Computed values

According to r²SCAN+rVV10, a C atom (bonded to 2 O, and to 2 Mo of the surface) of intact adsorbed CO2 on clean (110) surface of molybdenum (adsorption density 0.89 nm⁻²) (remark: at best metastable, as a reacted form is lower) has a bond length C-O of 1.35 Å, a shortest bond length C-Mo (to the surface) of 2.10 Å, a longest bond length C-Mo (to the surface) of 2.22 Å and a height above the adsorbate-free surface's top heavy atom of 1.5 Å.